cubic LaMn3O12Ti4 (No. 204) by r2SCAN+U => (Vxx − Vyy)/Vzz at the Ti site 0.00, magnitude of e²qQ/h at the Ti site 11.3 MHz, highest pure quadrupole resonance frequency of titanium 2.42 MHz, Vzz(O) -1.02 ×10²¹ V/m², (Vxx − Vyy)/Vzz at the O site 0.36, magnitude of e²qQ/h at the O site 0.630 MHz
trigonal FeLa6S14Sn2 (No. 143) by r²SCAN => local magnetic moment on Fe 3.47 Bohr magnetons
rhombohedral Ac3CeCs4S8 (No. 166) by r2SCAN+rVV10 => formation energy relative to the convex hull 6 meV/atom, cohesive energy 4.90 eV per atom, mass per unit volume 4.94 g/cm^3, DFT+SOC formation energy -2.169 eV per atom
monoclinic CLa6N3O2 (No. 12) by r²SCAN => B0 124 GPa
orthorhombic Ir2NiSr2 (No. 71) by r²SCAN => C11 162 GPa, C12 92.3 GPa, C13 37.3 GPa, C22 255 GPa, C23 52.2 GPa, C33 128 GPa
triclinic C8H12O4 (No. 2) by r2SCAN+rVV10 shifted to the HSE06 gap => n (λ = 589 nm, E at 44° to b) 1.56, principal refractive index at 589 nm (53° from a) 1.62, n (λ = 589 nm, E at 49° to b) 1.73
tetragonal AlV2W (No. 123) by r²SCAN => spectral reflectance R(λ) at 450 nm 55 %, spectral reflectance R(λ) at 550 nm 59 %, spectral reflectance R(λ) at 633 nm 60 %, spectral reflectance R(λ) at 650 nm 60 %
Ta2Te3S (P-1) by r2SCAN+rVV10 => electron occupation of the 3p subshell per sulfur atom 4.4, centre of gravity of the occupied S 3p states with respect to the Fermi energy -4.26 eV
orthorhombic Ga5Ru6Ti (No. 65), 99Ru Mössbauer effect by r²SCAN => ⟨δ⟩ relative to Ru metal -0.51 mm/s
monoclinic Cs3F7Hf (No. 8) by r2SCAN + SOC => spin-splitting energy ΔE (VB) 0.00 meV, energy separation of the spin-split conduction bands 0.00 meV
AuZr2O2 (I4/mmm) by r²SCAN => spectral reflectance R(λ) at 450 nm 18 %, spectral reflectance R(λ) at 550 nm 42 %, spectral reflectance R(λ) at 633 nm 50 %, spectral reflectance R(λ) at 650 nm 52 %
monoclinic La4NiRh (No. 11) by r²SCAN => C11 57.4 GPa, C12 21.5 GPa, C13 36.4 GPa, C22 52.7 GPa, C23 24.6 GPa, C33 89.9 GPa
orthorhombic PaPdRbS3 (No. 63) by r2SCAN+rVV10 => mean atomic volume 24.2 Å³ per atom
Ag2CuMnF8 (I-4m2) by HSE => computed band gap 0.80 eV
Sn3Br5F (C2/m) by r2SCAN+rVV10 => electron occupation of the 5s subshell per tin atom 1.9, normalized first moment of the occupied Sn 5s projected density of states about the VBM -5.11 eV, electron occupation of the 5p subshell per tin atom 1.1, normalized first moment of the occupied Sn 5p projected density of states about the VBM -3.42 eV, electron occupation of the 4p subshell per bromine atom 5.4, normalized first moment of the occupied Br 4p projected density of states about the VBM -2.42 eV
tetragonal Ag5SrY4 (No. 123) by r²SCAN (remark: metallic, and in good metals electrons carry most of the heat) => B/G ratio 2.37, longitudinal sound velocity 3.80 km s⁻¹, shear sound velocity 1.98 km s⁻¹, average sound velocity 2.21 km s⁻¹, θD 226 K, amorphous limit of the lattice thermal conductivity 0.51 W/m·K
orthorhombic Hg2MgTe3 (No. 36) by r2SCAN+rVV10 shifted to the HSE06 gap => refractive index na at 589 nm 3.25, refractive index along the b axis at 589 nm 3.27, refractive index along the c axis at 589 nm 3.29
TaCrZn (R-3m) by r²SCAN => D(EF) with spin-orbit interaction 0.56 per eV per atom, atomisation energy per atom including spin-orbit effects 4.16 eV per atom
monoclinic GaIr3La6 (No. 11) by r²SCAN => electron occupation of the 5d subshell per lanthanum atom 2.1, centre of gravity of the occupied La 5d states with respect to the Fermi energy -2.20 eV, electron occupation of the 4f subshell per lanthanum atom 0.2, centre of gravity of the occupied La 4f states with respect to the Fermi energy -2.14 eV, electron occupation of the 5d subshell per iridium atom 8.0, centre of gravity of the occupied Ir 5d states with respect to the Fermi energy -2.70 eV
orthorhombic Au3Mg2Sr (No. 63) by r²SCAN => unscreened Drude plasma frequency ħω_p 4.44 eV, minimum unscreened plasma energy over polarizations 4.17 eV, lowest-energy plasmon 8.37 eV, plasmonic quality factor −ε1/ε2 at 633 nm 0.72, solar energy absorption of an opaque layer 31 %, luminous transmittance of a 10 nm thick film 32 %
tetragonal PdSb2Y (No. 129) by r²SCAN => electron occupation of the 5p subshell per antimony atom 3.5, centre of gravity of the occupied Sb 5p states with respect to the Fermi energy -3.19 eV
trigonal La2S3Sc (No. 164) by r²SCAN => electronic DOS at the Fermi energy 0.54 per eV per atom
LaMgPd4Zn2 (R-3m) by r²SCAN => magnitude of e²qQ/h at the Mg site 0.552 MHz, highest pure quadrupole resonance frequency of magnesium 0.166 MHz, Vzz(Zn) 3.77 ×10²¹ V/m², (Vxx − Vyy)/Vzz at the Zn site 0.00, magnitude of e²qQ/h at the Zn site 11.1 MHz, highest pure quadrupole resonance frequency of zinc 3.34 MHz
cubic Fe5Mg (No. 216) by r²SCAN => local magnetic moment on Mg -0.19 Bohr magnetons